Compound & Symmetry & System & Method & Magnetic ions' share of the states at the poorer edge of the gap by DMFT, taken as 0 if there is no gap or a wide band sets it [%] \\
\hline
CaMnInO$_4$ & C2 & double counting: following, kelvin: 600 & PBEsol+DMFT at 600 K & 59 \\
Fe$_4$H & I-42m & double counting: fixed, kelvin: 600 & PBEsol+DMFT at 600 K with a fixed double counting & 0.0 \\
ScMnBi2 & P-3m1 & double counting: fixed, kelvin: 600 & PBEsol+DMFT at 600 K with a fixed double counting & 0.0 \\
Na$_2$MnRuO$_4$ & C2/m & double counting: following, kelvin: 1200 & PBEsol+DMFT at 1200 K & 76 \\
NiTi$_3$S$_6$ & R-3 & - & PBEsol+DMFT at 600 K with a fixed double counting & 0.0 \\
ScMnBe$_4$ & F-43m & double counting: fixed, kelvin: 600 & PBEsol+DMFT at 600 K with a fixed double counting & 0.0 \\
La$_2$ScMoO$_6$ & P2$_1$/c & double counting: following, kelvin: 600 & PBEsol+DMFT at 600 K & 74 \\
CuFeF$_6$ & R-3 & double counting: following, kelvin: 600 & PBEsol+DMFT at 600 K & 16 \\